First-principles data

Calculations on cubic ScPt₂Zn (Fm-3m) with PET-MAD-S 1.6 (machine-learned potential) (remark: without LO-TO splitting) yield a top zone-centre optical mode of 243 cm-1.
With r2SCAN meta-GGA, we obtain for tetragonal AuCd₂InS₄ (I-42m) a formation enthalpy of -0.6 eV/atom.
With DFT (PBEsol), we obtain for orthorhombic Ca₂ZnO₃ (Immm) a me* of 0.36 mₑ.
With MS0, we obtain for YRhH6 (R-3m) an average volume per atom of 8 Å3/atom.
Calculations on monoclinic NiPtBi₃ (P2₁/m) (+0.75% strain applied along the [001] axis) with HSE06 hybrid DFT yield a near-Fermi-level density of states (DOS, window half-width ≈ 0.2 eV) of 0.409 states/eV per atom, an energy difference ΔE with respect to the unstrained lattice of 0.020 meV per atom and a σ (uniaxial, tension positive) of 0.300 GPa.
With N12, we obtain for triclinic Ta₂Mo₈AlNi (P-1) a near-Fermi-level density of states (DOS, window half-width ≈ 0.4 eV) of 0.915 states/eV per atom.
Calculations on CuGa2Te4 (Ama2) with MACE-MPA-0 (machine-learned potential) yield a polycrystalline transverse sound velocity of 1.628 km s⁻¹ and a Debye characteristic temperature from elastic data of 173.2 K.
With rev-vdW-DF2, we obtain for orthorhombic chlorine (Cmce) a theoretical bandgap of 2.2 eV.
Calculations on CH4N2Te (Pnma) with r2SCAN+D3(BJ)-ATM+SOC yield an average volume per atom of 14 Å3/atom.
Calculations on tetragonal Ta₄P₅ (I4/m) with SevenNet-l3i5 (machine-learned potential) yield a lowest zone-center optical phonon frequency (negative if imaginary) of 44.54 cm-1.
Calculations on Ag2CuSn (P3m1) with LAK (remark: doubtful: it includes the strain energy of another functional's geometry) yield a formation enthalpy of 0.3 eV/atom.
With r2SCAN meta-GGA, we obtain for cubic TiPdNiGa (F-43m) a cell parameter a of 6.042 Å, a crystallographic density Dx of 8.514 g cm⁻³ and an average nearest-neighbour interatomic distance of 2.616 Å.
With evGW@r2SCAN, we obtain for monoclinic Mg₂Hg₂Zn₃S₇ (Cm) a theoretical direct band gap of 2.910 eV.
Calculations on CrRh3 (Pm-3m) (+3.6% uniaxial strain along [111]) with PBEsol+DMFT yield a theoretical bandgap of 0.0 eV.
Calculations on tetragonal Nd₂MnO₄ (I4/mmm) with PBEsol+SOC yield a highest spin magnetic moment among all atomic sites of 3.003 Bohr magnetons and a largest magnitude of the atomic orbital moment μL of 2.273 Bohr magnetons.
With PBEsol+SOC, we obtain for Ir2CoNiAl4 (P4mm) a near-Fermi-level density of states (DOS, window half-width ≈ 0.2 eV) of 0.353 states/eV per atom, a highest spin magnetic moment among all atomic sites of 0.507 Bohr magnetons and a largest magnitude of the atomic orbital moment μL of 0.020 Bohr magnetons.